{"formula": "tetragonal Ba2AgO2Cl2", "sg": "I4/mmm, No. 139", "xc": "DFT (r2SCAN)", "optical reflectivity R at 450 nm [%]": 6, "optical reflectivity R at 550 nm [%]": 15, "optical reflectivity R at 633 nm [%]": 10, "optical reflectivity R at 650 nm [%]": 9}
{"formula": "TbAl3", "sg": "R-3m", "xc": "DFT (r2SCAN)", "optical reflectivity R at 450 nm [%]": 61, "optical reflectivity R at 550 nm [%]": 60, "optical reflectivity R at 633 nm [%]": 61, "optical reflectivity R at 650 nm [%]": 61}
{"formula": "NbVGe4", "sg": "C2/m", "xc": "DFT (r2SCAN)", "optical reflectivity R at 450 nm [%]": 55, "optical reflectivity R at 550 nm [%]": 55, "optical reflectivity R at 633 nm [%]": 52, "optical reflectivity R at 650 nm [%]": 52}
{"formula": "CsYbAlTe3", "sg": "Cmcm", "xc": "r²SCAN+rVV10", "optical reflectivity R at 450 nm [%]": 21, "optical reflectivity R at 550 nm [%]": 19, "optical reflectivity R at 633 nm [%]": 19, "optical reflectivity R at 650 nm [%]": 19}
{"formula": "ScRh4In3", "sg": "I4/mmm", "xc": "DFT (r2SCAN)", "optical reflectivity R at 450 nm [%]": 45, "optical reflectivity R at 550 nm [%]": 48, "optical reflectivity R at 633 nm [%]": 48, "optical reflectivity R at 650 nm [%]": 47}
{"formula": "trigonal Y2ScS3", "sg": "P-3m1, No. 164", "xc": "DFT (r2SCAN)", "optical reflectivity R at 450 nm [%]": 35, "optical reflectivity R at 550 nm [%]": 75, "optical reflectivity R at 633 nm [%]": 84, "optical reflectivity R at 650 nm [%]": 85}
{"formula": "BaCaZnIn", "sg": "F-43m", "xc": "DFT (r2SCAN)", "optical reflectivity R at 450 nm [%]": 62, "optical reflectivity R at 550 nm [%]": 62, "optical reflectivity R at 633 nm [%]": 59, "optical reflectivity R at 650 nm [%]": 58}
{"formula": "cubic NbCoZn2", "sg": "F-43m, No. 216", "xc": "DFT (r2SCAN)", "optical reflectivity R at 450 nm [%]": 58, "optical reflectivity R at 550 nm [%]": 61, "optical reflectivity R at 633 nm [%]": 56, "optical reflectivity R at 650 nm [%]": 57}